According to HSE06 hybrid DFT, a La_C center in Si2CN4 (Aea2, #41) (remark: less sure for a partly filled d or f shell; the host's gap may be too narrow; not checked against measurements) has a (3+/2+) defect level above the top of the valence band of 1.31 eV, a (3+/2+) defect level below the bottom of the conduction band of 4.48 eV, a (2+/+) defect level above the top of the valence band of 1.66 eV, a (2+/+) defect level below the bottom of the conduction band of 4.12 eV, a (+/0) defect level above the top of the valence band of 1.92 eV and a (+/0) defect level below the bottom of the conduction band of 3.86 eV.

According to transition-state theory on ωB97M-V//r2SCAN+rVV10 with a CCSD(T) cluster correction, the reaction O-H* + O-SbCl2* → (O)2SbCl* + HCl (later ligand exchange; following O-H* + SbCl3 → O-SbCl2* + HCl; the grafted Sb is bonded to one O of the surface) on amorphous SiO2 with 4.1 OH per nm² (1.45 nm² cell) (remark: r2SCAN+rVV10 missed its lab check on barriers; one patch of a glass that a learned potential made; this method's largest rise lies between other states) has a log10(k/s⁻¹) at 100 °C of -0.2, a log10(k/s⁻¹) at 200 °C of 2.4, a log10(k/s⁻¹) at 300 °C of 4.0 and a log10(k/s⁻¹) at 400 °C of 5.2.

At the LC-ωPBE-D3(BJ)/SMD//B3LYP-D4 level, the aqueous cleavage of the Si-N bond of Si(NHSiH3)F2-NHSiH3 (a cluster model of silicon nitride) by H3PO4 with H3O⁺ (3 further explicit waters, etchant at 1 mol/L, its parts already together, associative path) (remark: this method missed its lab check) shows a G(reactant complex) − G(separated reactants) at 25 °C of 32.6 kJ mol⁻¹, a free energy of the Si–O bond-forming transition state TS1 relative to the isolated reactants at 25 °C of 50.6 kJ mol⁻¹, a relative free energy ΔG of the adduct IM1 at 25 °C (separated reactants taken as zero) of 10.6 kJ mol⁻¹, a Gibbs free energy of the second intermediate (adduct) relative to the separated reactants at 25 °C of -8.4 kJ mol⁻¹ and a relative Gibbs energy of the post-reaction complex (25 °C, separated reactants as zero) of -47.4 kJ mol⁻¹.

At the r2SCAN+rVV10 level, CO on an a-Si3N4 slab with 4.3 F and 4.3 NH groups per nm² (molecularly adsorbed at 0.86 per nm²) (remark: one small patch, and a learned potential made the glass; the surface is metastable, as it has a lower form; at best metastable, as a reacted form is lower in r2SCAN+rVV10) shows a slab deformation energy of 0.00 eV, an adsorbate strain energy (distortion/interaction analysis) of 0.00 eV, an interaction energy of the deformed adsorbate and surface of -0.25 eV, an adsorption energy contribution from nonlocal vdW correlation of -0.13 eV, a change in zero-point energy upon adsorption of 0.02 eV and a largest harmonic wavenumber of the adsorbed species of 2196 cm^-1.

At the BEEF-vdW on rev-vdW-DF2 geometries level, an ordered monolayer of the phosphonic acid C2H7O3P (R-PO(OH)2 → RPO3H* + ½ H2, R = ethyl) on clean Pt(111) (remark: not checked against measurements; a small difference, which magnifies errors; at one density or more, includes a rearrangement of the surface) shows an incremental reaction energy per added molecule (4.28 → 5.00 nm⁻², negative if exothermic) of 0.2 eV.

At the r2SCAN on r2SCAN+rVV10 geometries level, one Xe atom in amorphous SiBCN with 8 at.% H (Si28B24N54C8H10 model) (lowest-energy solute site in one amorphous cell, centred 2.68 Å from the nearest atom of the solute-free host, minimum solute–host separation r(Xe–H) = 2.74 Å) (remark: not checked against measurements; the glass is a bond-switching model; bonds of the glass change; counted from a lower form of the glass) shows a solution energy (relative to the free gas, negative if bound) of 0.77 eV.

At the G0W0@ωB97X-D3(BJ)//ωB97X-D3(BJ) level, gaseous Fe(CO)5 (name: pentacarbonyliron) (remark: not checked against measurements) shows a binding energy of the occupied level numbered 1 from the HOMO, degenerate sets counted once of 8.3 eV, a binding energy of the occupied level numbered 2 from the HOMO, degenerate sets counted once of 9.7 eV, a binding energy of the occupied level numbered 3 from the HOMO, degenerate sets counted once of 14.7 eV, a binding energy of the occupied level numbered 4 from the HOMO, degenerate sets counted once of 14.9 eV, a binding energy of the occupied level numbered 5 from the HOMO, degenerate sets counted once of 15.0 eV and a binding energy of the occupied level numbered 6 from the HOMO, degenerate sets counted once of 15.9 eV.

At the harmonic transition-state theory on RPBE//rev-vdW-DF2 level, the reaction Ru(C2H5)(Cp)* → Ru(C2H5)* + (Cp)* on Ru(10-15) (remark: an adsorbate's ring lies on the surface, and has nearly left its metal) shows a log10(k_f/s⁻¹) at 200 °C of 11.3, a log10(k_f/s⁻¹) at 300 °C of 11.6 and a log10(k_f/s⁻¹) at 400 °C of 11.9.

According to rev-vdW-DF2, the band of the Ge-Si stretch of SiH3 bonded to Ge (one mode per cell) at the reacting site after the step SiH3Cl(g) → SiH3* + Cl* (at neighbouring atoms of two dimers in one row (bare Ge and bare Ge)) on Si (001) (2×1 phase, H-capped elsewhere) (simulation cell of 2.4 nm²) (remark: the product may have lower forms) has a harmonic vibrational wavenumber ν̃ of 336 cm^-1.

At the LC-ωPBE-D3(BJ)/SMD//B3LYP-D4 with no outer waters level, the aqueous conversion of [Mn(C5H7O2)(OH)(H2O)2] (distorted trigonal bipyramidal, sextet, ligand bound by 2 carbonyl O) to [Mn(C5H7O2)(OH)(H2O)] (tetrahedral, sextet, ligand bound by 2 carbonyl O) (balanced by liquid water; ligand, in any protonation state: acetylacetonate) (remark: not checked against measurements) shows a ΔG° at 25 °C of 0.8 kJ mol⁻¹.

According to r2SCAN+rVV10, anatase TiO2 with 2 La for Ti and 1 W for Ti in 8 formula units (lowest arrangement found, stress-free, space group P1) (remark: not checked against measurements; the anatase cell is probably only metastable; the anatase cell is partly reconstructed; another form of the cell is lower in this method) has an ECN of Ti of 4.6.

At the r2SCAN+rVV10 level, a Nb_In center in InSb shows a nearest-neighbour Nb–Sb distance, charge state +1 of 2.74 Å, a Δr(Nb) from the lattice site, q = +1 of 0.11 Å, a nearest-neighbour Nb–Sb distance, charge state 0 of 2.76 Å and a Δr(Nb) from the lattice site, q = 0 of 0.09 Å.